{"formula": "Y4Ba3O9", "sg": "R3", "xc": "DFT-r2SCAN", "highest zone-center phonon frequency of the computed cell [1/cm]": 655.9}